Q: What does rVV10 give for a 2D sheet of trigonal AlPSiS [P3m1] (3 layers) (remark: doubtful)?
A: The electron affinity is 5.7 eV.

Task: estimate the r²SCAN+D3(BJ)-ATM result for NaLiZnSe2 (0 1 0) [C2/m] (8.1 Å slab).
Answer: electron affinity 2.7 eV

Task: estimate the GAM result for a 2D sheet of niobium trisulphide-I [P-1] (2 layers).
Answer: electron affinity 4.3 eV

Task: estimate the r²SCAN+rVV10 result for the (10-10) surface of wurtzite LiBr [P63mc] (3.6 Å film).
Answer: electron affinity 1.5 eV

Q: What does PBEsol+D3(BJ) give for a (100)-oriented surface of orthorhombic K<sub>2</sub>NaI<sub>3</sub> [Immm] (4.8 Å film)?
A: The electron affinity is 2.0 eV.

Task: estimate the r²SCAN result for a (11-20)-oriented surface of rhombohedral CsICl<sub>6</sub> [R-3m] (5.0 Å film).
Answer: electron affinity 5.1 eV

Task: estimate the PBEsol result for a 2D sheet of TiMo<sub>2</sub>S<sub>5</sub>Se (remark: doubtful).
Answer: electron affinity 5.9 eV

Q: What does r²SCAN give for a (010)-oriented surface of orthorhombic thallous triiodide [Pnma] (6.2 Å film)?
A: The electron affinity is 4.4 eV.

Task: estimate the rVV10 result for a 2D sheet of rhombohedral SbAt<sub>3</sub> [R-3] (2 layers).
Answer: electron affinity 4.3 eV

Q: What does PBEsol give for a (110)-oriented surface of triclinic Na<sub>3</sub>LiWO<sub>5</sub> [P-1] (8.7 Å film)?
A: The electron affinity is 1.5 eV.

Task: estimate the HISS result for the (11-20) surface of KNaPH [P3m1] (12.4 Å film).
Answer: electron affinity 1.4 eV

Task: estimate the HSE06 result for a (100)-oriented surface of monoclinic K<sub>2</sub>CdCl<sub>4</sub> [C2/m] (5.7 Å film).
Answer: electron affinity 1.7 eV

Task: estimate the WC result for a (001)-oriented surface of monoclinic zirconium(IV) fluoride [P2<sub>1</sub>/c] (7.7 Å film).
Answer: electron affinity 4.9 eV

Q: What does BEEF-vdW give for a sheet of PtSSe [P-3m1] (2 layers) (remark: doubtful)?
A: The electron affinity is 5.8 eV.

Task: estimate the r²SCAN result for a (010) slab of Ba<sub>3</sub>Cu<sub>2</sub>O<sub>5</sub> (about 8 Å thick (on the ordered crystal's own axes), with Sr for the outermost Ba).
Answer: electron affinity 3.2 eV

Q: What does r²SCAN+D4 give for a (010)-oriented surface of monoclinic potassium hexafluoroarsenate(V) [C2/m] (7.7 Å film)?
A: The electron affinity is 3.3 eV.

Task: estimate the HISS result for a (010)-oriented surface of monoclinic MgPb<sub>3</sub>S<sub>3</sub>Se [Cm] (8.2 Å film).
Answer: electron affinity 3.0 eV

Task: estimate the r²SCAN result for a (110)-oriented surface of cubic KBaHgSb [F-43m] (11.6 Å film).
Answer: electron affinity 2.0 eV

Task: estimate the r²SCAN+rVV10 result for a (010)-oriented surface of monoclinic Sr<sub>2</sub>PbSnO<sub>6</sub> [P2<sub>1</sub>/c] (5.9 Å film).
Answer: electron affinity 3.8 eV

Q: What does r²SCAN give for a (11-20)-oriented surface of trigonal In<sub>2</sub>GaNSb<sub>2</sub> [P3m1] (6.2 Å film)?
A: The electron affinity is 4.5 eV.

Task: estimate the PBEsol result for the (110) surface of Ag2SnTe3 [Cmc21] (13.5 Å film).
Answer: electron affinity 4.6 eV

Q: What does SG4 give for the (11-20) surface of InGa4P4As [R3m] (7.9 Å film)?
A: The electron affinity is 3.9 eV.

Q: What does r²SCAN give for a 2D sheet of rhombohedral BiScTe<sub>3</sub> [R3m] (1 layer) (remark: doubtful)?
A: The electron affinity is 4.7 eV.

Q: What does r²SCAN+D3(BJ) give for a (11-20)-oriented surface of trigonal BaGaGeH [P3m1] (4.3 Å film)?
A: The electron affinity is 2.9 eV.

Q: What does MS1 give for a (110)-oriented surface of tetragonal Cs<sub>3</sub>Au<sub>2</sub>Br [P4/mmm] (8.9 Å film)?
A: The electron affinity is 1.8 eV.

As measured, TiO2 (phase not stated) has an electron affinity of 4.1 eV (from conduction band minimum versus vacuum).
Task: estimate the r²SCAN result for a (001)-oriented surface of orthorhombic titanium(IV) oxide [Pnma] (9.0 Å film).
Answer: electron affinity 3.9 eV

Task: estimate the r²SCAN result for a (001)-oriented surface of monoclinic SrGeSe<sub>3</sub> [C2/m] (18.8 Å film).
Answer: electron affinity 3.5 eV

Task: estimate the PBEsol result for a (110)-oriented surface of zircon scandium orthovanadate (4.8 Å film).
Answer: electron affinity 5.0 eV

In the lab, AlAs (F-43m) shows an electron affinity of 3.5 eV (approximate value).
Task: estimate the PBEsol result for a (11-20)-oriented surface of wurtzite aluminium arsenide [P6<sub>3</sub>mc] (18.0 Å film).
Answer: electron affinity 3.9 eV

Task: estimate the PBEsol result for a (100)-oriented surface of orthorhombic KSnH [Ama2] (7.0 Å film).
Answer: electron affinity 1.6 eV

Q: What does N12-SX give for a (100)-oriented surface of tetragonal Ag<sub>2</sub>TeI<sub>4</sub> [I4/m] (8.0 Å film)?
A: The electron affinity is 4.2 eV.

Task: estimate the LDA result for a 2D sheet of monoclinic ZrSnS<sub>4</sub> [C2/c] (1 layer).
Answer: electron affinity 6.0 eV